Crystal	Symmetry	System	Theory	Remark	Result
bare cubic TaN(100), distorted	-	C atom (bonded to 3 C) of intact adsorbed Pt(MeCp)Me3, coverage 0.65 per nm²	PBEsol ΔSCF on r²SCAN+rVV10 geometries	its lab check passed, but had no case like this; the thin slab distorts; the surface is metastable, as it has a lower form; partly dissociated, with a bond stretched by over 18%; the slab is probably too thin, so it may be 0.4 eV off	core-level C 1s binding energy (from the Fermi level, calibrated to one measured line) 284.63 eV
the reaction Ru(CO)3* → Ru(CO)2* + CO* on Al/Ru-terminated RuAl(110)	-	-	harmonic transition-state theory on RPBE//rev-vdW-DF2	-	log10 of the forward rate constant in s⁻¹ (200 °C) 12.0; log10 of the forward rate constant in s⁻¹ (300 °C) 12.1; log10 of the forward rate constant in s⁻¹ (400 °C) 12.2; log10 of the backward rate constant in s⁻¹ (300 °C, per site at unit coverages) 7.8
V₂AlC	P6₃/mmc	Ni at the vanadium position (Ni(V))	RPBE on r²SCAN geometries	not checked against measurements	solution energy (against bulk Ni and bulk V) 1.69 eV
tetragonal GeO₂	-	Fe at the Ge position (FeGe), charge -1, spin 5/2, about D2h symmetry, nucleus: O with 3 Ge at 1.87 to 1.89 Å, 4.37 Å from the atom with the most spin, mean of 2 alike	r²SCAN on HSE06 geometries	-	quadrupole coupling eQVzz/h of ¹⁷O 7.55 MHz; net spin on the atom (in its Voronoi cell) 0.007 electrons
pristine Mo(110)	-	band of the antisymmetric C-H stretch of CH2 bonded to C and Zn (mixed with the antisymmetric C-H stretch of CH3 bonded to C; one mode per cell) at the reacting site after the step ZnEt2 → ZnEt* + Et*, 1.1 nm² cell	DFT (PBEsol)	the product may have lower forms	mean length of the stretching bonds 1.106 Å
wurtzite ZnO with Cd on 25% of the cation sites	-	(0001) film at +3% biaxial strain, one quasi-random Zn36Cd12O48 cell	r²SCAN+rVV10	the same calculation in HSE06 missed its lab check	computed band gap (counting any defect levels) 0.8 eV
a-GaZnO (Ga:Zn = 1:1)	-	O atom (neighbours Ga at 1.82 Å (which has 4 O), Zn at 1.93 Å (4 O), Zn at 1.97 Å (3 O); 3.02 Å from the defect) at interstitial H (charge -1; as H on metal; nearest metals Zn at 1.6 Å, Zn at 1.8 Å, Ga at 2.8 Å, Zn at 2.9 Å and Zn at 2.9 Å)	DFT (r2SCAN)	such values missed their lab check; a learned potential made the glass; usually not the lowest form at this charge; the sign means little, as η is near 1	quadrupole coupling C_Q of ¹⁷O 4.21 MHz; field-gradient asymmetry η 0.93
α-cristobalite SiO2(101) with 4.9 single silanols per nm²	-	band of the O-H stretch of weakly hydrogen-bonded OH bonded to Si (the higher in wavenumber of 2 such; 2 modes per cell) at the reacting site before the step O-SiMe3* + AlCl3 → O-AlCl2* + SiMe3Cl (earlier: SiMe3(NMe2) binds at O-H and loses NMe2 as HNMe2), 1.6 nm² cell	DFT (PBEsol)	not checked against measurements	infrared intensity (per cell, field normal to the surface) 0.5 km/mol
α-Al2O3	R-3c	Ca on Al's site next to F on O's site, charge +2, spin 1, about C1 symmetry, nucleus: Al with 6 O at 1.80 to 2.04 Å, 6.44 Å from the atom with the most spin	DD-PBE0 on HSE06 geometries	-	quadrupole coupling eQVzz/h of ²⁷Al 5.51 MHz; net spin on the atom (in its Voronoi cell) -0.008 electrons
Ni₂Al₃	P3̄m1	suspended (101̄0)-oriented film, 1.8 nm in thickness,, 16 atomic layers, both faces Al-terminated, 300 K, current along [1-210]	DFT (r2SCAN)	not checked against measurements	ballistic conductance per width (Fermi level shifted by -0.2 eV) 11.9 G₀/nm; ballistic conductance per width (Fermi level shifted by -0.1 eV) 10.9 G₀/nm; ballistic conductance per width (Fermi level shifted by +0.1 eV) 11.8 G₀/nm; ballistic conductance per width (Fermi level shifted by +0.2 eV) 11.4 G₀/nm
amorphous InGaZnO_x (In/Ga/Zn molar ratio 3/2/1)	-	O atom (of a hydroxyl; neighbours In at 2.26 Å (which has 6 O), In at 2.28 Å (7 O), In at 2.39 Å (6 O), In at 2.54 Å (6 O); H at 0.981 Å; 0.98 Å from the defect) at interstitial H (charge +1; as a hydroxyl; nearest metals In at 2.6 Å, In at 2.7 Å, In at 2.7 Å, Ga at 2.8 Å and In at 3.0 Å)	r²SCAN ΔSCF	a learned potential made the glass; without the cell's charged background, about 0.2 eV higher per unit of positive charge	core-level O 1s binding-energy shift (relative to its element's mean in the defect-free film) 1.21 eV
reaction HfCpCl3* → Hf(cyclo[CCHCHCHCH])Cl3* + H* on Si-terminated HfSi(210) (axes b < c < a)	-	-	harmonic transition-state theory on r²SCAN+rVV10//rev-vdW-DF2	the same calculation in rev-vdW-DF2 missed its lab check on barriers; an adsorbate's ring lies on the surface, and has nearly left its metal; the barrier may be too low, as DFT didn't follow the whole path	log10 of the backward rate constant in s⁻¹ (300 °C, per site at unit coverages) 6.5
β-Ga₂O₃	-	Zr at the Ga position adjacent to Zn at the Ga position (ZrGa–ZnGa), charge +1, spin 1/2, on the Ga site with 4 O at a mean 1.84 Å and the Ga site with 6 O at a mean 2.00 Å, about C1 symmetry, nucleus: Ga with 6 O at 1.92 to 2.06 Å, 2.02 Å from the atom with the most spin	r²SCAN on HSE06 geometries	-	net spin on the atom (in its Voronoi cell) -0.005 electrons
CH3CH(CH3)NC(CH3)NC(CH3)CH3 adsorbed on Al-terminated NiAl(100)	-	-	rev-vdW-DF2	-	zero-point energy change on adsorption 0.03 eV; net Bader charge on the adsorbate -1.70 e; work function change on adsorption (one adsorbate per 1.49 nm²) -0.73 eV; highest harmonic wavenumber of the adsorbate 3116 cm-1
gaseous Mg(EtCp)(OH)	-	name: (ethylcyclopentadienyl)(hydroxo)magnesium	binary-encounter-Bethe (BEB) theory on G0W0 levels//ωB97X-D3(BJ)	this method missed its lab check	peak total electron-impact ionization cross section 22.3 Å²
(0001) LaF₃	-	ligand transfer F* + HI → I* + HF, which hands I to a top La atom (originally bonded to 9 F), 1.33 nm² cell	HSE06-D3(BJ)//r²SCAN+rVV10	not checked against measurements; other bonds change too	adsorption energy before reaction (negative if bound) -0.47 eV; reaction energy (from the separated reactants to the separated products) -0.43 eV; reaction energy (from the separated reactants to the adsorbed products, before desorption) -0.89 eV; desorption energy of the gaseous product 0.46 eV
4H-SiC	P63mc	Mg on Si's site next to Mg on Si's site, 4H polytype, charge -1, spin 3/2, on the hexagonal site of Si and the quasi-cubic site of Si, about C1 symmetry, nucleus: C with 3 Si at 1.85 to 1.86 Å and 1 Mg at 2.15 Å, 3.49 Å from the atom with the most spin	r²SCAN on HSE06 geometries	-	net spin on the atom (in its Voronoi cell) 0.442 electrons
P on Si's site near the interface of SiO2 on Si(001) (model 3)	-	1.5 Å into the amorphous SiO2 from interface 2, at a site bonded to 4 O, Fermi level at the VBM of Si, against black P and Si	HISS	one site in one model; includes a wider rearrangement of the stack; not converged with the cell's size; not checked against measurements	formation energy (charge -1) 6.36 eV
clean (1̄11) surface of monoclinic HfO₂	-	one impact of a neutral 50 eV Kr atom, incident along the normal, on a line that passes 0.80 Å from O 1.2 Å below the top and 1.59 Å from Hf 1.2 Å below the top, slab at 0 K	r²SCAN molecular dynamics	one trajectory, not a mean	greatest depth of the Kr (below the host's highest atom, negative above it) 2.62 Å; closest approach of the projectile to any Hf atom 1.82 Å; closest approach of the projectile to any O atom 1.72 Å; greatest recoil energy of any of the slab's O atoms 10.26 eV; greatest recoil energy of any of the slab's Hf atoms 7.61 eV
hydroxylated hexagonal La2O3(0001), with 10.0 OH per nm²	-	O atom (in C3H8AlO2; bonded to C and Al; accepting 2 H bonds from O) of the adsorbed product of the step O-AlMe(OiPr)* + H2O → O-Al(OH)(OiPr)* + CH4 (earlier: AlMe2(OiPr) monomer binds at O-H and loses Me as CH4), coverage 0.83 per nm²	HSE06 ΔSCF on r²SCAN+rVV10 geometries	its lab check passed, but had no case like this; one of several forms of this termination; the surface is metastable, as it has a lower form; the product may have lower forms; a little less sure, as it converged slowly	core-level O 1s binding energy (from the vacuum level of the adsorbate-free surface, calibrated to one measured line) 535.14 eV
Hf₂Si₂O₅N₂ with an amorphous structure	-	reaction Si-N + HCl → Si-Cl + H-N of one molecule with one Si-N bond, at one 1.7 Å bond picked as typical, with the attacked Si bonded to 2 O and 2 N, and the leaving N to 3 Si at angles of 122° and 123° to the bond	r²SCAN+rVV10	a learned potential made the glass	computed gap of the cell at Γ (before the molecule comes) 3.14 eV
the reaction Ni(tmeda)Cl2(g) + 1/2 Si2H6(g) → Ni(s) + tmeda(g) + SiCl2(g) + 3/2 H2(g)	-	tmeda: tetramethylethylenediamine	RPBE//rev-vdW-DF2	this method missed its lab check, putting depositions too far uphill	electronic reaction energy 0.18 eV; reaction free energy with each gas at 1 bar (200 °C) -1.47 eV; reaction free energy with each gas at 1 bar (300 °C) -1.77 eV; reaction free energy with each gas at 1 bar (400 °C) -2.07 eV
bare β-Si₃N₄ (101̄0) surface	-	Br atom (bonded to H, and to Si of the surface) of intact adsorbed HBr, coverage 0.76 per nm²	PBEsol ΔSCF on r²SCAN+rVV10 geometries	its lab check passed, but had no case like this; at best metastable, as a reacted form is lower; less sure, as electrons probably drifted into a level that the hole pulls down	core-level Br 3d5/2 binding energy (from the vacuum level of the adsorbate-free surface, calibrated to one measured line) 77.82 eV
SiI2CH3 adsorbed on Si/Ti-terminated C54-TiSi2(131) (axes a < b < c)	-	-	rev-vdW-DF2	some starts fell apart, so it may be short-lived	shortest bond from adsorbate Si to surface Ti 2.52 Å; shortest bond from adsorbate Si to surface Si 2.89 Å; shortest bond from adsorbate I to surface Ti 2.72 Å; C-H bond length within the adsorbate 1.10 Å; C-Si bond length within the adsorbate 1.89 Å; longest Si-I bond length within the adsorbate 2.90 Å
single B atom on free-standing monolayer 1H-WSe₂ with two Se vacancies, one per face, as close together as possible	-	-	r²SCAN+rVV10	r2SCAN+rVV10 missed the one such barrier measured; bonds of the sheet break open; only between two bound sites, not for getting free; leaving the opening costs more	barrier to pass through the sheet from where it lands 0.45 eV
amorphous InGaZnO_x (In/Ga/Zn molar ratio 1/3/6)	-	O atom (of a hydroxyl; neighbours Ga at 1.88 Å (which has 4 O), Zn at 2.03 Å (4 O); H at 0.985 Å; 0.99 Å from the defect) at interstitial H (charge -1; as a hydroxyl; nearest metals Zn at 2.2 Å, Zn at 2.4 Å, Ga at 2.4 Å, Zn at 2.7 Å and Zn at 2.8 Å)	LAK on r²SCAN geometries	such values missed their lab check; a learned potential made the glass; metals trap two of the electrons, and in HSE06 such forms are almost never as stable as charge +1; includes a lasting rearrangement of the glass	quadrupole coupling C_Q of ¹⁷O -5.85 MHz; field-gradient asymmetry η 0.48
substitutional indium (In_Hf) near the interface in an amorphous HfO₂-on-In₃GaZn₂O₈ stack, both layers amorphous	-	1.2 Å into the amorphous HfO2 from interface 2, at a site bonded to 6 O	TASK	one site in one model; a metastable level in HSE06; involves a charge at which the stack's own anions bond to each other; the same calculation in HSE06 missed its lab check	transition level above valence band of amorphous In3GaZn2O8 (+1/0) 0.39 eV
V-doped 2H-MoTe₂ (P63/mmc, 12.5% of Mo sites substituted, 1.6×10²¹ cm⁻³)	-	bulk layered crystal, periodic array of neutral dopants, at the undoped r2SCAN+rVV10 lattice, no spin-orbit coupling	TASK on r²SCAN+rVV10 geometries	not checked against measurements; its carriers are neither clearly free nor bound; the valence band edge is ill-defined	shift on doping of the lowest level into which the valence band edge splits (minority spin) -0.417 eV; spectral weight of the lowest level into which the valence band edge splits (minority spin) 25 %; shift on doping of the second-lowest level into which the valence band edge splits (minority spin) 0.305 eV; spectral weight of the second-lowest level into which the valence band edge splits (minority spin) 70 %
clean (110)-oriented InAs surface	-	surface As atom (bonded to H and 3 In; 0.4 Å below the adsorbate-free surface's top heavy atom) beside the adsorbed product of the step H2S → SH* + H* (H2S dissociates at a bond to H), coverage 0.64 per nm²	HSE06 ΔSCF on r²SCAN+rVV10 geometries	its lab check passed, but had no case like this; the product may have lower forms	core-level As 3d5/2 binding-energy shift (relative to the substrate's own line) 0.60 eV
MFM capacitor at V = 0 (film: Pca21 Hf₀.₅Zr₀.₅O₂ (001), both electrodes: TiN (111) with Ti termination)	-	8 cation planes thick, ordered alloy, rock-salt TiN strained to fit the film, abrupt single-domain model, polarization counted from cubic fluorite, with La in place of all the outermost cations and 1/2 O removed for each outermost cation at its top interface	PBEsol on r²SCAN+rVV10 geometries	not checked against measurements; sensitive to spin	difference between the polarities in the two interfaces' mean electron barrier (polarized up minus down) -0.12 eV
amorphous Si₄₀C₄₄H₆₀ (SiC:H, [H] = 42 at.%)	-	reaction Si-Si + CH3OH → Si-OCH3 + H-Si of one molecule with one Si-Si bond, at one 2.47 Å bond picked as typical, with the attacked Si bonded to 3 C and 1 Si, and the leaving Si to 3 C and 1 Si at angles of 101°, 110° and 119° to the bond, with the molecule beside it, before it reacts	r²SCAN+rVV10	the glass is a bond-switching model	distance from the attacked Si to the leaving Si 2.51 Å; distance from the attacked Si to the molecule's O 2.42 Å; distance from the molecule's O to the transferred H 0.97 Å; distance from the leaving Si to the transferred H 4.05 Å
ZrO₂:Al,Si (P21/c monoclinic), Al on 6.25% and Si on 3.12% of cation sites, compensating vacancies on 1.56% of O sites	-	stress-free, one quasi-random Zr29Al2SiO63 cell	DFT (r2SCAN)	not checked against measurements; the polar phase is strongly distorted; the monoclinic phase is strongly distorted	energy relative to the polar Pca21 phase -37.3 meV per formula unit